RPBE//r²SCAN+rVV10 gives a neutral Pb atom on Ge's site in (2×1) phase of Cl-covered Ge(001) (cell cross-section 1.28 nm² parallel to the surface) (remark: r2SCAN+rVV10 missed its lab check) an E_seg(9→6), negative = favourable of -0.02 eV.

rev-vdW-DF2//r²SCAN+rVV10 predicts that a neutral Ga atom on Si's site in Si(001)-2×1 with H termination (calculated in a cell of 2.36 square nanometers) (remark: r2SCAN+rVV10 missed its lab check; a state is metallic, and so sensitive to the k-mesh) has an E_seg (9th → 6th atomic layer), negative when favorable of 0 eV and a segregation energy from the ninth atomic layer to the top atomic layer, with that site's H gone to the gas as ½ H2 (negative if favourable) of -0.22 eV.

RPBE//r²SCAN+rVV10 predicts that a neutral S atom on Si's site in clean Si(001)-2x1 (cell cross-section 2.36 nm² parallel to the surface) (remark: r2SCAN+rVV10 missed its lab check; the dopant has lost some of that site's bonds; the reference's carrier lies at the surface, so it depends on that one's depth) has an E_seg(9→6), negative = favourable of -0.14 eV.